crystal; system; theory; remark; quadrupole coupling C_Q of ¹⁷O [MHz]
amorphous InGaZnO4; "O atom (bonded to 1 In and 2 Ga; 1.86 Å from the defect) at interstitial H (charge +1; as a hydroxyl; nearest metals Ga at 2.4 Å, Ga at 2.6 Å, In at 2.7 Å, In at 2.8 Å and In at 2.8 Å)"; HSE06 on r2SCAN geometries; "such values missed their lab check; a learned potential made the glass"; 5.14